Calculated properties

compound  space group  system  functional  remark  result
orthorhombic Co<sub>2</sub>KO<sub>4</sub>  Pmmn, No. 59  -  r2SCAN+U  -  volume 12.3 A^3/atom
monoclinic MoNbTe<sub>3</sub>I  C2/m, No. 12  -  r2SCAN+rVV10  -  calculated VBM–CBM gap 0.00 eV
rhombohedral La<sub>2</sub>OS(10-11) slab  R-3m, No. 166  -  DFT-r2SCAN  -  specific surface energy 0.91 J m-2
tetragonal Al<sub>4</sub>NiCoLi<sub>2</sub>  P4/mmm, No. 123  -  DFT-PBEsol  -  mass density 3.85 g/cm³; energy above the lowest-energy combination of other phases 74 meV/atom; density of states at the Fermi level 0.34 per eV per atom
tetragonal GaYLiPN<sub>4</sub>  I-4, No. 82  -  DFT-HSE06  -  calculated smallest valence-to-conduction band separation at the same k-point 4.61 eV; calculated fundamental gap including spin–orbit effects 4.39 eV
hexagonal Co<sub>4</sub>NdB  P6/mmm, No. 191  -  DFT-r2SCAN  -  compression modulus 156 GPa
rhombohedral Nb<sub>8</sub>Al<sub>7</sub>MgSr<sub>15</sub>KO<sub>48</sub>  R3m, No. 160  -  DFT-r2SCAN  -  mass density 5.35 g/cm³; energy above the lowest-energy combination of other phases 24 meV/atom
rhombohedral Y<sub>11</sub>NaC<sub>6</sub>  R-3m, No. 166  -  DFT-r2SCAN  -  formation energy from the elements -0.33 eV per atom
tetragonal ordered Mg<sub>3.25</sub>Zn<sub>1.75</sub>SbO<sub>7</sub>F  I-42m, No. 121  -  DFT-r2SCAN  -  volume 11.2 A^3/atom
tetragonal Al<sub>5</sub>Ga<sub>4</sub>Co<sub>10</sub>Mn  I4/m, No. 87  -  DFT-r2SCAN  -  formation energy from the elements -0.36 eV per atom
orthorhombic BeSr<sub>2</sub>Sb<sub>2</sub>(101) slab  Pnma, No. 62  -  r2SCAN+rVV10  -  specific surface energy 0.69 J m-2
orthorhombic Ga<sub>2</sub>Lu  Imma, No. 74  -  DFT-r2SCAN  -  formation energy from the elements -0.63 eV per atom
trigonal SnZnN<sub>2</sub>  P3m1, No. 156  -  a calculation of effective masses (r2SCAN on HSE06's structure, without spin-orbit coupling)  -  electron effective mass for density of states calculations 0.13 m_e; m*<sub>DOS</sub>,h 4.45 m_e; mean hole effective mass m<sub>h</sub>* 0.72 m_e; minimum energy separation to the next conduction band for states near the CBM 3.44 eV; lightest principal electron mass 0.12 m_e; maximum directional electron effective mass 0.15 m_e
Sc12Co6In  Im-3  elements: metals  DFT-r2SCAN  another defect is cheaper  energy cost of the most favourable interchange of two atoms of different species 2.23 eV
rhombohedral Au<sub>3</sub>Cs<sub>4</sub>(01-18) slab  R-3m, No. 166  -  r2SCAN+rVV10  -  workfunction 1.96 eV
Heusler InTiCu<sub>2</sub>(110) slab  Fm-3m, No. 225  -  DFT-r2SCAN  on (110), nearest to Ti  r2SCAN H<sub>2</sub>* dissociation barrier 0.33 eV; r2SCAN TS energy for H<sub>2</sub> dissociation relative to the gas-phase molecule and clean surface -0.13 eV